compound  symmetry  method  result  experiment
Cd$_5$Se$_4$S  Imm2  r2SCAN+rVV10  volumetric mass density 5.46 g/cm3; E$_{hull}$ (compound itself excluded from the hull) 3 meV atom⁻¹; crystal binding energy relative to isolated atoms 2.79 eV per atom  -
Rh6AgGa5  Cmmm  DFT-r2SCAN  volumetric mass density 10.74 g/cm3; E$_{hull}$ (compound itself excluded from the hull) 1 meV atom⁻¹; crystal binding energy relative to isolated atoms 4.75 eV per atom; total density of states (TDOS) at E$_F$ 0.23 per eV per atom  -
CsAuTe  Pmma  DFT-r2SCAN  volumetric mass density 6.18 g/cm3; E$_{hull}$ (compound itself excluded from the hull) -53 meV atom⁻¹; crystal binding energy relative to isolated atoms 2.95 eV per atom  -
D03 Fe$_3$Si  -  DFT-r2SCAN  volumetric mass density 7.31 g/cm3; E$_{hull}$ (compound itself excluded from the hull) 15 meV atom⁻¹; crystal binding energy relative to isolated atoms 4.87 eV per atom; total density of states (TDOS) at E$_F$ 0.69 per eV per atom  density 7.191 g/cm³ (single crystal, 293 K)